Computed values

bismuth tin telluride (Bi$_{2}$Sn$_{3}$Te$_{3}$) (Pm-3m, cubic) | r²SCAN+rVV10 | ρ$_{calc}$ 7.54 g/cm³ | energy above the lowest-energy combination of other phases 76 meV atom⁻¹ | cohesive energy 3.01 eV atom⁻¹ | N(E$_{F}$) 0.19 per eV per atom
yttrium tantalum telluride (Y$_{2}$TaTe$_{5}$) (P-1, triclinic) | r²SCAN+rVV10 | ρ$_{calc}$ 6.43 g/cm³ | energy above the lowest-energy combination of other phases 49 meV atom⁻¹ | cohesive energy 4.86 eV atom⁻¹ | N(E$_{F}$) 0.15 per eV per atom